DFT results

We ran DFT-LDA on Ni3 Pd1(010) (space group C2/m) (7.7 Å film) (remark: doubtful: it includes the strain energy of another functional's geometry) and found that its surface energy is 2.86 J m-2.
We ran r2SCAN+D3(BJ)+SOC on Ag2 Si1 Te3(010) (space group Cmc21) (3.8 Å film) (remark: doubtful: it includes the strain energy of another functional's geometry) and found that its surface energy is 0.32 J m-2.
We ran EAM (force field) on Al2 Co3 Mo3(10-10) (space group R32) (4.0 Å film) and found that its surface energy is 1.59 J m-2.
We ran GGA-PBEsol on the (100) surface of RbLi2F3 (space group Immm) (7.7 Å film) and found that its surface energy is 0.41 J m-2.
We ran GGA-PBEsol on N2 O1 Ti2(010) (space group Cmc21) (9.0 Å film) and found that its surface energy is 1.42 J m-2.
When the (110) surface of CsBr2 (space group I4/mmm) (3.4 Å film) is calculated with WC, the surface energy is 0.12 J m-2.
We ran r²SCAN on the (110) surface of CoPtCu (space group P4mm) (3.8 Å film) and found that its surface energy is 2.04 J m-2.
We ran r²SCAN on ordered Hf1.5Zr0.5CN(010) (space group C2/m) (4.9 Å film) and found that its surface energy is 3.53 J m-2.
We ran PET-OMat-S (machine-learned potential) on Mn1 Sb1 Ti1(010) (space group Pnma) (7.6 Å film) and found that its surface energy is 1.19 J m-2.
When the (100) surface of NaSr3Sb2H (space group Immm) (4.7 Å film) is calculated with GGA-PBEsol, the surface energy is 0.63 J m-2.
When the (110) surface of Nb3Ag2 (space group I4/mmm) (9.5 Å film) is calculated with vdW-DF3-opt1 (remark: doubtful: it includes the strain energy of another functional's geometry), the surface energy is 1.92 J m-2.
We ran r2SCAN+SOC on Te2 Y1(100) (space group P4/nmm) (19.7 Å film) (remark: doubtful: it includes the strain energy of another functional's geometry) and found that its surface energy is 0.35 J m-2.
We ran r2SCAN+D3(BJ) on the (110) surface of ScPd6Ga2 (space group C2/m) (7.7 Å film) and found that its surface energy is 1.86 J m-2.
When P1 Pd1 Ti1(001) (space group Pnma) (3.6 Å film) is calculated with MS-B86bl (remark: doubtful: it includes the strain energy of another functional's geometry), the surface energy is 1.80 J m-2.
We ran r²SCAN on Lu1 Ni1(010) (space group Pnma) (6.0 Å film) and found that its surface energy is 1.56 J m-2.
We ran PET-OMAD-S (machine-learned potential) on Ir1 Ni2(001) (space group I4/mmm) (5.1 Å film) and found that its surface energy is 2.28 J m-2.
When Se5 Te1(100) (space group C2) (10.5 Å film) is calculated with DFT-LDA (remark: doubtful: it includes the strain energy of another functional's geometry), the surface energy is 0.60 J m-2.
When Al1 Ga1 Pd1(100) (space group I4mm) (5.0 Å film) is calculated with SevenNet-l3i5 (machine-learned potential), the surface energy is 1.12 J m-2.
We ran DFT-LDA on the (110) surface of YHfIr2 (space group P4/mmm) (4.5 Å film) (remark: doubtful: it includes the strain energy of another functional's geometry) and found that its surface energy is 1.81 J m-2.
We ran MACE-MPA-0 (machine-learned potential) on Cl3 F1 Rb2 V1(100) (space group Immm) (4.2 Å film) (remark: not the ground state) and found that its surface energy is 0.18 J m-2.
When As1 B5 P2 Sb2(100) (space group C2) (7.7 Å film) is calculated with r²SCAN, the surface energy is 1.85 J m-2.
We ran HSE on the (11-20) surface of InAl3N2As2 (space group P3m1) (3.6 Å film) (remark: doubtful: it includes the strain energy of another functional's geometry) and found that its surface energy is 0.34 J m-2.
When Al3 Pd4 Ti1(11-20) (space group R-3m) (6.5 Å film) is calculated with WC (remark: doubtful: it includes the strain energy of another functional's geometry), the surface energy is 1.59 J m-2.
When the (11-20) surface of CdInPS (space group R3m) (6.2 Å film) is calculated with HSE03 (remark: doubtful: it includes the strain energy of another functional's geometry), the surface energy is 0.56 J m-2.